Crystal  Space group  Case  Theory  Remark  Result
YZn3Ni2  Cmmm, No. 65  -  WC  -  density of states within about 0.2 eV of the Fermi level 0.578 states/eV per atom
Ni3In2Ge  P6/mmm, No. 191  (11-20) biaxial strain, ε = -0.8%  r2SCAN  -  density of states within about 0.2 eV of the Fermi level 0.538 states/eV per atom; energy relative to the unstrained cell 1.300 meV/atom; mean in-plane stress, positive in tension -1.584 GPa
Zr2NiAs4  P-4m2, No. 115  -  HSE06  -  density of states within about 0.2 eV of the Fermi level 0.266 states/eV per atom; shear modulus (Hill average) 65.98 GPa; Young's modulus (Hill average) 170.1 GPa; elastic constant C11 214.5 GPa; elastic constant C12 88.12 GPa; elastic constant C13 106.5 GPa
Sc2GeS  P63/mmc, No. 194  -  HISS  -  density of states within about 0.2 eV of the Fermi level 0.123 states/eV per atom; shear modulus (Hill average) 51.81 GPa; Young's modulus (Hill average) 129.8 GPa; elastic constant C11 143.8 GPa; elastic constant C12 55.74 GPa; elastic constant C13 49.63 GPa
MgSc2Rh  P4mm, No. 99  P = 6 GPa  r2SCAN  doubtful: the average over energy may be far from the value at the Fermi level itself, and can even change the other way  density of states within about 0.2 eV of the Fermi level 0.468 states/eV per atom
MnIrCoGe  F-43m  at 3 GPa  HSE06  -  density of states within about 0.2 eV of the Fermi level 0.230 states/eV per atom; spin polarisation near the Fermi level 47.08 %; largest spin moment on one atom 3.836 μB
AlB2-type hafnium diboride  -  uniaxially strained by -1% along [1-100]  SOGGA  -  density of states within about 0.2 eV of the Fermi level 0.091 states/eV per atom; energy relative to the unstrained cell 1.864 meV/atom; uniaxial stress, positive in tension -6.156 GPa
AlB2-type calcium disilicide  P6/mmm, No. 191  P = 2.5 GPa  PBEsol  -  density of states within about 0.2 eV of the Fermi level 0.490 states/eV per atom; mean Fermi velocity 6.535 10⁵ m/s
NbPtCu4  F-43m, No. 216  (110) biaxial strain, ε = +1.6%  MS-PBEl  -  density of states within about 0.2 eV of the Fermi level 0.582 states/eV per atom; energy relative to the unstrained cell 5.315 meV/atom; mean in-plane stress, positive in tension 5.096 GPa
CuZn3Te4  P-43m, No. 215  (110) biaxial strain, ε = -2%  LDA  -  density of states within about 0.2 eV of the Fermi level 0.441 states/eV per atom; energy relative to the unstrained cell 5.788 meV/atom; mean in-plane stress, positive in tension -1.826 GPa
Be2Au  Fd-3m, No. 227  -  SCAN  -  density of states within about 0.2 eV of the Fermi level 0.119 states/eV per atom
PrNiB2  Amm2  -  r2SCAN  not the ground state  density of states within about 0.2 eV of the Fermi level 0.573 states/eV per atom; mean Fermi velocity 2.440 10⁵ m/s; spin polarisation near the Fermi level 29.92 %; largest spin moment on one atom 1.915 μB
SrCuSi  I41md  -  AM05  -  density of states within about 0.2 eV of the Fermi level 0.485 states/eV per atom
full-Heusler CrCo2Al  -  biaxially strained by +2% in the (001) plane, cell otherwise fixed  optB88-vdW  -  density of states within about 0.2 eV of the Fermi level 1.066 states/eV per atom; mean Fermi velocity 1.166 10⁵ m/s; spin polarisation near the Fermi level 98.22 %; largest spin moment on one atom 1.564 μB; energy relative to the unstrained cell 11.74 meV/atom; mean in-plane stress, positive in tension 7.889 GPa
Ti3Cu2Pd  P4/mmm, No. 123  lattice fixed to that of Ti3Ir2Pd  PBEsol  -  density of states within about 0.2 eV of the Fermi level 1.440 states/eV per atom; Drude plasma energy (mean over directions) 4.523 eV; Drude plasma energy (in the basal plane) 5.258 eV; Drude plasma energy (along c) 2.465 eV; resistivity times mean free path, ρλ (mean over directions) 7.524 10⁻¹⁶ Ω m²; resistivity times mean free path, ρλ (in the basal plane) 5.641 10⁻¹⁶ Ω m²
Ir5Al4Ge  P4/mmm, No. 123  uniaxially strained by +1% along [110]  HSE06  doubtful  density of states within about 0.2 eV of the Fermi level 0.191 states/eV per atom